DFT results

* Al3 Sc1 [Pm-3m], L12 phase, under P = 4 GPa, tensile loading along [100], remaining stress components relaxed, stress and strain referred to the hydrostatically compressed state: PBEsol (remark: past the first instability in r2SCAN) true axial stress σ_t under 30% tensile strain 22.0 GPa, true axial stress σ_t under 32.5% tensile strain 21.9 GPa, true axial stress σ_t under 35% tensile strain 21.8 GPa, true axial stress σ_t under 37.5% tensile strain 21.8 GPa, true axial stress σ_t under 40% tensile strain 21.8 GPa, true axial stress σ_t under 42.5% tensile strain 21.9 GPa
* ordered Mg0.5Zn0.5O [Pmc21], Cu substituting for Mg, ordered alloy: r2SCAN Q_Bader(Cu), q = +1 1.32 e, Q_Bader(Cu), q = 0 1.15 e, Q_Bader(Cu), q = -1 0.66 e
* 4H-SiC [P63mc], B on C's site next to S on C's site, 4H polytype, charge 0, C1 but nearly Cs symmetry: RPBE at r2SCAN's lattice ⟨d(B–Si)⟩ over 4 Si neighbors of the defect B 1.901 angstrom
* wurtzite AlN co-doped with Sr (8.33% of cation sites) and Si (8.33% of cation sites), stress-free, single Al40Sr4Si4N48 special quasirandom structure, collective polarization reversal through the hexagonal-BN-like intermediate: HSE06 on r2SCAN+rVV10 geometries calculated E_g (at the transition state) 3.8 eV
* C1 Zr1 [Fm-3m], Sc diffusion via vacancies, on the Zr sublattice, in a pair with one Zr vacancy: PBEsol on r2SCAN geometries (remark: not checked against measurements) vacancy–solute binding energy, positive for attraction 1.33 eV
* gas-phase dissociative ionization e⁻ + Mo(NtBu)(NMe2) → Mo(NtBu) + NMe2⁺ (rearranged) + 2 e⁻: r2SCAN-D4//ωB97X-D3(BJ) (remark: not checked against measurements; a ground state's spin is unsure) thermodynamic threshold energy at 0 K 9.80 eV
* In1 P1, Re substituting for In, total spin moment of 1 μB in the +1 charge state and 0 μB in the 0 charge state: HSE06 ε(0/+1) − E_v 0.56 eV, E_c − ε(0/+1) 0.79 eV
* HfO2 on In2O3 (both amorphous), In atom (bonded to 5 O at 2.13 to 2.23 Å; 4.7 Å from the defect's centre; 6.1 Å into the amorphous In2O3 from the other interface) at N on O's site with added H (charge +6; 4.6 Å into the amorphous In2O3 from the interface) in a stack: r2SCAN ΔSCF on HSE06 geometries (remark: atoms' shifts narrowly missed their lab check; one small model of the interface; includes a wider rearrangement of the stack; an unsure alignment; atoms move off their sites) In 3d XPS peak shift toward higher binding energy from the average position inside the amorphous In2O3 before the defect is introduced 0.82 eV
* Al2O3(1-102) (α phase, hydroxylated, terminal OH: 4.1 nm⁻², bridging OH: 4.1 nm⁻²), surface O atom (bonded to 2 Al, and to C of the adsorbate; 1.3 Å below the adsorbate-free surface's top heavy atom) beside intact adsorbed acetic acid, θ = 0.82 nm⁻²: r2SCAN ΔSCF on r2SCAN+rVV10 geometries (remark: a bond of the surface opens) E_B(O 1s) (adsorbate-free surface E_vac = 0, calibrated to one experimental line) 536.74 eV, O 1s core-level shift with respect to the substrate line 0.92 eV, initial-state component of the O 1s binding energy shift with respect to the substrate line 0.80 eV, final-state contribution to the O 1s core-level shift relative to the substrate peak 0.12 eV
* formerly bare c-TaN(100) after exchanging 2.6 N per nm² for Cl at 3 Cl per N, reaction N(surface) + 3/2 Cl2(g) → 3 Cl(surface) + 1/2 N2(g), 0.77 nm² surface cell: r2SCAN+rVV10 (remark: not checked against measurements; r2SCAN+rVV10's magnetism here may be an artefact; the starting surface has a lower form) average ΔE of reaction over the coverage range from zero to the present coverage -6.59 eV
* *C2H2 → *CHC + *H over Rh(100): harmonic transition-state theory on r2SCAN+rVV10//rev-vdW-DF2 (remark: the same calculation in rev-vdW-DF2 missed its lab check on barriers) 200 °C forward rate constant, log10(k/s⁻¹) 6.7, 300 °C forward rate constant, log10(k/s⁻¹) 7.9, 400 °C forward rate constant, log10(k/s⁻¹) 8.7, log10 of the reverse rate constant in s⁻¹ at 300 °C, per site at unit coverages 6.2, log10 of the reactive sticking probability at 300 °C 0.0
* Zr_Ru defect 0.7 Å below the Ru(10-10) surface: rev-vdW-DF2 (remark: this method missed its lab check on pure metals) Zr-for-Ru substitution energy vs. solid zirconium and ruthenium -1.42 eV, energy of segregation from the corresponding site 4.6 Å deep to this site (negative if favorable) -1.00 eV